First-principles data

Within DD-PBE0 on HSE06 geometries, Moᵢ in baddeleyite-type HfO₂ (charge -1, spin 1/2, about C1 symmetry, nucleus: O with 4 Hf at 2.12 to 2.33 Å and 1 Mo at 2.36 Å, 2.36 Å from the atom with the most spin) is found to have an a_iso(¹⁷O) of -14.4 MHz, an anisotropic ¹⁷O hyperfine coupling constant b (A∥ = a + 2b) of 1.06 MHz, a ¹⁷O CQ of -1.53 MHz and a local spin population from Voronoi analysis of 0.029 electrons.
Within HSE, the Hᵢ-Hᵢ associate in α-Al₂O₃ (R3̄c, rhombohedral) (charge +1, spin 1/2, about C1 symmetry, nucleus: O with 1 H at 1.76 Å and 4 Al at 1.87 to 2.01 Å, 1.76 Å from the atom with the most spin) (remark: this charge is never the stable one) is found to have an a_iso(¹⁷O) of -56.6 MHz, an anisotropic ¹⁷O hyperfine coupling constant b (A∥ = a + 2b) of -16.0 MHz, a ¹⁷O CQ of 1.74 MHz, an electric field gradient asymmetry parameter of 0.53, a local spin population from Voronoi analysis of 0.091 electrons and an integrated s spin density inside the atomic PAW sphere of 0.007 electrons.
O on C's site next to interstitial F in 4H-SiC (P63mc) (4H polytype, charge 0, spin 1/2, on the quasi-cubic site of C, about Cs symmetry, nucleus: O with 2 Si at 1.63 Å, part of the defect, 2.94 Å from the atom with the most spin) was studied in PBEsol on HSE06 geometries, where its a_iso(¹⁷O) equals -35.9 MHz, its anisotropic ¹⁷O hyperfine coupling constant b (A∥ = a + 2b) equals -0.37 MHz, its ¹⁷O CQ equals -5.50 MHz and its local spin population from Voronoi analysis equals 0.012 electrons.
Within DD-PBE0 on HSE06 geometries, Mg on Si's site next to interstitial H in alpha-quartz SiO2 (P3221) (charge 0, spin 1/2, about C1 symmetry, nucleus: O with 2 Si at 1.61 Å, 2.62 Å from the atom with the most spin) is found to have an a_iso(¹⁷O) of -5.87 MHz, an anisotropic ¹⁷O hyperfine coupling constant b (A∥ = a + 2b) of -2.06 MHz, a ¹⁷O CQ of -5.41 MHz and a local spin population from Voronoi analysis of 0.010 electrons.
Within DD-PBE0 on HSE06 geometries, Al on Hf's site next to a vacancy of O in HfZrO4 (Pc) (polar orthorhombic phase, Hf and Zr in alternate (001) planes, charge 0, spin 1/2, on the O site with 2 Hf and 2 Zr at a mean 2.19 Å, about C1 symmetry, nucleus: O with 2 Zr at 2.04 to 2.12 Å and 1 Hf at 2.14 Å, 5.13 Å from the atom with the most spin) is found to have an a_iso(¹⁷O) of -9.35 MHz, an anisotropic ¹⁷O hyperfine coupling constant b (A∥ = a + 2b) of -1.76 MHz, a ¹⁷O CQ of 1.90 MHz and a local spin population from Voronoi analysis of 0.012 electrons.
Within r2SCAN on HSE06 geometries, P(O) in ZnO (charge 0, spin 1/2, about C1 symmetry, nucleus: O with 4 Zn at 1.96 to 1.99 Å, 3.29 Å from the atom with the most spin) (remark: in a test radical the isotropic part was over 25% off the all-electron value) is found to have an a_iso(¹⁷O) of -12.7 MHz and an anisotropic ¹⁷O hyperfine coupling constant b (A∥ = a + 2b) of -5.83 MHz.
Within r2SCAN on HSE06 geometries, the Hᵢ-Hᵢ associate in monoclinic ZrO₂ (P2₁/c, monoclinic) (charge -1, spin 1/2, about C1 symmetry, nucleus: O with 4 Zr at 2.15 to 2.28 Å, 2.16 Å from the atom with the most spin) (remark: this charge is never the stable one; in a test radical the isotropic part was over 25% off the all-electron value) is found to have an a_iso(¹⁷O) of -3.12 MHz and an anisotropic ¹⁷O hyperfine coupling constant b (A∥ = a + 2b) of -5.87 MHz.
Within r2SCAN on HSE06 geometries, Al on Ga's site next to a vacancy of Ga in InGaZnO4 (P2/m) (Ga and Zn ordered in rows, charge -2, spin 1/2, about Cs symmetry, nucleus: O with 1 Al at 1.83 Å and 2 Zn at 2.08 Å, with the most spin) (remark: in a test radical the isotropic part was over 25% off the all-electron value) is found to have an a_iso(¹⁷O) of -90.7 MHz and an anisotropic ¹⁷O hyperfine coupling constant b (A∥ = a + 2b) of -102 MHz.
The V(O)-C(O) associate in β-Ga₂O₃ (C2/m, monoclinic) (charge +1, spin 1/2, on the O site with 3 Ga at a mean 1.91 Å and the O site with 4 Ga at a mean 2.01 Å, about Cs symmetry, nucleus: O with 3 Ga at 1.82 to 1.96 Å, 2.82 Å from the atom with the most spin, mean of 2 alike) was studied in PBEsol on HSE06 geometries (remark: this charge is never the stable one), where its a_iso(¹⁷O) equals -26.0 MHz, its anisotropic ¹⁷O hyperfine coupling constant b (A∥ = a + 2b) equals -4.24 MHz, its ¹⁷O CQ equals 6.46 MHz and its local spin population from Voronoi analysis equals 0.029 electrons.
Within HSE, V(Mg) in MgO (charge +1, spin 3/2, about C2v symmetry, nucleus: O with 5 Mg at 2.01 to 2.05 Å, 3.07 Å from the atom with the most spin) (remark: HSE06, which gave the structure, may spread the hole too far) is found to have an a_iso(¹⁷O) of -1.21 MHz, an anisotropic ¹⁷O hyperfine coupling constant b (A∥ = a + 2b) of 1.39 MHz, a local spin population from Voronoi analysis of 0.045 electrons, an integrated s spin density inside the atomic PAW sphere of 0.001 electrons and a p contribution to the site's PAW-sphere spin magnetisation of 0.041 electrons.